{"compound": "SiH2I2_ad on the NiSi(111) facet terminated by both Ni and Si in the presence of 7.8 preadsorbed nickel atoms per nm²", "system": "1.16 nm² of surface per periodic cell", "method": "rev-vdW-DF2", "remark": "the surface itself rearranges; an adsorbate has partly split; an adsorbed state may be short-lived; it may split as it lands", "net Bader charge on the adsorbate [e]": -0.11, "work function change on adsorption [eV]": -0.10, "highest harmonic wavenumber of the adsorbate [cm-1]": 2142}
{"compound": "Al(acac)I adsorbed on Al-terminated NiAl(100)", "system": "acac: acetylacetonate", "method": "rev-vdW-DF2", "net Bader charge on the adsorbate [e]": -2.41, "work function change on adsorption (one adsorbate per 1.0 nm²) [eV]": -0.04, "highest harmonic wavenumber of the adsorbate [cm-1]": 3037}
{"compound": "octafluorocyclobutane adsorbed on hydroxylated rutile SnO2(110), with 4.7 terminal OH and 4.7 bridging OH per nm²", "system": "intact molecule, surface coverage 0.78 nm^-2", "method": "r2SCAN+rVV10", "net Bader charge on the adsorbate [e]": -0.03, "vacuum level shift on adsorption [eV]": -0.01}
{"compound": "OH adsorbed on bare WC(0001), ending in W", "system": "coverage 1.14 per nm², intact", "method": "r2SCAN+rVV10", "remark": "at best metastable, as a reacted form is lower in r2SCAN+rVV10", "net Bader charge on the adsorbate [e]": -0.65, "work function change on adsorption [eV]": -0.72, "magnitude of the adsorbate's Hirshfeld spin moment [μB]": 0.00}
{"compound": "CHCHCHC adsorbed on Ir(111) precovered with 5.8 O per nm²", "system": "1.03 nm² cell", "method": "rev-vdW-DF2", "net Bader charge on the adsorbate [e]": -0.36, "work function change on adsorption [eV]": -0.66, "highest harmonic wavenumber of the adsorbate [cm-1]": 3044}
{"compound": "Al(CH3)3 on Al-precovered Ru(10-15) (5.9 Al/nm²)", "system": "1.35 nm² of surface per periodic cell", "method": "rev-vdW-DF2", "remark": "an adsorbed state may be short-lived; it may split as it lands", "net Bader charge on the adsorbate [e]": -0.01, "work function change on adsorption [eV]": -0.32, "highest harmonic wavenumber of the adsorbate [cm-1]": 3011}
{"compound": "CH3 on PtSi(011) (axes b < a < c), Si termination, precovered with 15.8 Si per nm²", "system": "1.58 nm² of surface per periodic cell", "method": "rev-vdW-DF2", "remark": "the surface itself rearranges; the layer rearranges into a lower form than its reference; the search may have missed a lower arrangement of the layer", "net Bader charge on the adsorbate [e]": -0.63, "work function change on adsorption [eV]": -0.09, "highest harmonic wavenumber of the adsorbate [cm-1]": 3026}
{"compound": "Ti(cyclo[CCHCHCHCH])Cp adsorbed on Si/Ti-terminated C54-TiSi2(131) (axes a < b < c)", "method": "rev-vdW-DF2", "remark": "an adsorbate's ring lies on the surface, and has nearly left its metal", "net Bader charge on the adsorbate [e]": -0.05, "work function change on adsorption (one adsorbate per 1.84 nm²) [eV]": -0.31, "highest harmonic wavenumber of the adsorbate [cm-1]": 3161}